First-principles data

## orthorhombic Sr₄TiRuO₈ (Cmmm)
BEEF-vdW results
remark: doubtful: it includes the strain energy of another functional's geometry
energy of mixing from Sr2TiO4 and Sr2RuO4 in the I4/mmm structure: -6.877 meV/atom

## Ta3W3C2N4 (P3m1), neutral N vacancy (site 1 of 4), 48-atom cell
MVS results
density of states within about 0.4 eV of the Fermi level: 0.202 states/eV per atom

## orthorhombic Ti₃B₃N (Cmcm)
HISS results
theoretical band gap: 0.00 eV

## trigonal TaSn₂SSe₅ (P3m1), neutral Se vacancy (site 4 of 5), calculated in a cell of 36 atoms
HSE06+D3(BJ) results
density of states within about 0.4 eV of the Fermi level: 0.206 states/eV per atom

## hexagonal perovskite Ba₅Ta₄O₁₅, Mn at the Ta position (3-fold site), 1/4 substitution
HSE06 hybrid DFT results
remark: doubtful: the run may have ended in a false, metastable or unconverged electronic or spin state
theoretical widest gap near the Fermi level: 2.937 eV
theoretical gap between filled and empty levels: 0.462 eV
measured: undoped Ba5Ta4O15 (layered perovskite type, P-3m1): band gap = 3.9 eV (powder)

## monoclinic TiSn₃S₄Te₄ (C2/m), Cl at the S position, 1/12 substitution
r²SCAN+SOC results
density of states within about 0.4 eV of the Fermi level: 0.358 states/eV per atom

## FePtPdNi (R3m), (11-20) surface, 6.7 Å film
r2SCAN meta-GGA results
surface energy: 1.94 J/m2

## tetragonal Pd₂Te(001) slab (I4/mmm), 12.3 Å thick film
r2SCAN meta-GGA results
mean distance to the nearest neighbour: 2.691 Å
distance between the film's outermost nuclei: 10.52 Å
shortest distance between two atoms: 2.572 Å

## orthorhombic La₄Ga₃Sn (Pmm2), neutral La vacancy (next to 5 Ga and 2 Sn), calculated in a cell of 32 atoms
HSE06 hybrid DFT results
density of states within about 0.4 eV of the Fermi level: 0.677 states/eV per atom

## InVO₄-V(001) slab, 9.8 Å thick film
r2SCAN meta-GGA results
theoretical smallest direct gap: 2.287 eV

## orthorhombic Rb₃AuSn₄(100) slab (Pmmn), 7.1 Å thick film
HISS results
ionization potential: 3.34 eV

## monoclinic BeAs₂ (P2₁/c), neutral As vacancy (site 3 of 4), 48-atom supercell, As-rich conditions
HSE06 hybrid DFT results
remark: doubtful: it includes the strain energy of another functional's geometry
formation energy: 3.01 eV

## cubic Cu₆BiAsS₈ (F4̄3m)
HSE06 hybrid DFT results
remark: doubtful: it includes the strain energy of another functional's geometry
formation energy: -0.21 eV/atom

## Pd₈Te, (110) film, thickness ≈ 12 Å, Pt substituted for the outermost Pd
DFT (PBEsol) results
density of states within about 0.2 eV of the Fermi level: 1.140 states/eV per atom

## trigonal Y₃IrPdAgIn₃ (P3)
r²SCAN-L results
density of states within about 0.4 eV of the Fermi level: 0.537 states/eV per atom

## hexagonal Hf₂Zr₃Sb₃ (P6₃/mcm), neutral Zr vacancy, 32-atom simulation cell, with respect to the elemental phases
HSE06 hybrid DFT results
remark: doubtful: it includes the strain energy of another functional's geometry
formation energy: 1.09 eV